Calculated properties

Pt2Ag3 (I4/mmm); mBEEF; volume per atom 16.1 Å³ per atom
TeS2 (P212121); rev-vdW-DF2; E_form 0.07 eV/atom